Computed values

Formula & Symmetry & Case & Method & Result \\
\hline
WVO4 & Pnc2, #30 & - & DFT-PBEsol & magnetization M 0.28 μB/atom \\
Re6GaIr & P4/nmm, #129 & 2 + 2 superlattice & DFT-PBEsol & formation energy from the elements 0.08 eV per atom \\
Ag2CuAuPd2Sn2 & Pm, #6 & 2 + 2 superlattice & AM05 & volume per atom 16.7 Å^3/atom \\
PbSnTeSe & P4/mmm, #123 & - & DFT (LDA) & volume per atom 28.9 Å^3/atom \\